Simulation summary

Li_Zn in monoclinic Zn₂Sn₂P₃Sb [C2] (doped with 25% lithium) was studied in DFT (r2SCAN), where its lattice constant a equals 13.02 Å, its lattice constant b equals 5.773 Å, its lattice constant c equals 5.806 Å, its mean distance from the doped site to its 4 nearest neighbours equals 2.488 Å and its change in volume per atom equals 0.003 %.
YCu2O4 [I41/a] was studied in DFT (r2SCAN), where its lattice constant a equals 5.638 Å, its lattice constant c equals 9.570 Å, its density equals 6.113 g/cm³, its mean distance to the nearest neighbour equals 1.949 Å and its mean distance from Y to its 8 nearest neighbours equals 2.375 Å.